DFT results

Crystal  Method  Remark  Activation energy from the adsorbed reactant [eV]
splitting of surface-bound PO into adsorbed oxygen and phosphorus atoms on Ru(0001)  rev-vdW-DF2  this method missed its lab check  0.75
SiCl2I2* → SiCl2I* + I* on the Si-terminated tetragonal WSi2(112) surface  optB88-vdW//rev-vdW-DF2  the same calculation in rev-vdW-DF2 missed its lab check; an adsorbate has partly split  0.08
CH2CH* → CH2* + CH* step on ruthenium/silicon-terminated CsCl-type RuSi(110)  rev-vdW-DF2  this method missed its lab check  1.56
CH3N* -> CH2N* + H* on IrSi(011) with Si termination, in the b < a < c setting  RPBE//rev-vdW-DF2  -  0.40